Calculations on a neutral vacancy on the La sublattice (12-fold site) in Ga2Ni3La2 [P2_1/m] (simulation box of 28 atoms) with HSE06 yield a density of states within about 0.4 eV of the Fermi level of 0.459 states/eV per atom.
With AM05, we obtain for an In dopant on a Co site in AlCoMn2 [F-43m] (1 out of 8) (remark: doubtful: it includes the strain energy of another functional's geometry) a substitution energy of 1.26 eV.
Calculations on SrLi2PH [Cmcm] with vdW-DF-cx yield a hole mass (harmonic mean over directions) of 0.435 m_e.
With HSE06+D3, we obtain for a sheet of ZrS2 [R-3m] (5 layers) a mean distance to the nearest neighbour of 2.557 Å, a height between the outermost atoms of 27.30 Å and a mean spacing of the layers of 6.105 Å.
With MACE-MPA-0 (machine-learned potential), we obtain for the (1 0 1) Ni4Pt5Co4 surface [I4/m] (10.2-Å-thick slab) a surface energy of 2.29 J/m2.
Calculations on InRu3Zr2 [P4/mmm] with optB88-vdW yield a density of states within about 0.4 eV of the Fermi level of 0.410 states/eV per atom.
With HSE06, we obtain for the (0 1 0) YLaS3 surface [P2_1/m] (11.9-Å-thick slab) a surface energy of 0.84 J/m2.
Calculations on the (1 0 0) AlGa3InP5 surface [Imm2] (3.9-Å-thick slab) with PBEsol yield an ionization energy of 5.43 eV.
Calculations on Cd4Sr6GeP7 [C2/m] (dopants on nearby sites) with r²SCAN yield a computed gap between filled and empty levels of 0.000 eV.
Calculations on ordered Rb0.25K0.75Cl2 [P1] with PET-MAD-S 1.6 (machine-learned potential) yield a shear modulus (Hill average) of 5.83 GPa, a Young's modulus (Hill average) of 15.23 GPa, a highest zone-centre vibration of the computed cell of 396.2 cm⁻¹, an energy of mixing from KCl2 and RbCl2 in the C2/m structure of 3.100 meV/atom, a Poisson's ratio (Hill average) of 0.307 and a longitudinal speed of sound in a polycrystal of 3.204 km/s.
Calculations on the (0 0 1) ordered Hf0.5Ti0.5N surface [I4_1/amd] (8.7-Å-thick slab) with LDA yield a density of states within about 0.2 eV of the Fermi level of 0.437 states/eV per atom.
With optPBE-vdW, we obtain for the neutral Hf self-interstitial in HfIn2Se3 [P2_1/m] (supercell size: 48 atoms, reference: pure elements) (remark: doubtful: it includes the strain energy of another functional's geometry) a formation energy of 1.60 eV.